compound  case  method  remark  result
Rh(CH₃C(CH₂)CH₃)F₅ adsorbed on a (110)-oriented RhAl substrate with a mixed Al/Rh terminating layer  -  r²SCAN+rVV10//rev-vdW-DF2  the same calculation in rev-vdW-DF2 missed its lab check; some starts fell apart, so it may be short-lived  reaction energy to form it from solid rhodium and gaseous CH₄, HF and H₂ 2.38 eV
adsorbed ZrCl₄ on the hydroxylated (1̄11) surface of monoclinic HfO₂, with 2.3 terminal and 2.3 bridging OH groups per nm²  adsorbed as the whole molecule, 0.76 per square nanometre  RPBE-D3//r²SCAN+rVV10  not checked against measurements; at best metastable, as a reacted form is lower in r2SCAN+rVV10; a bond of the surface opens  E_ad (negative values indicate attraction to the surface) -2.01 eV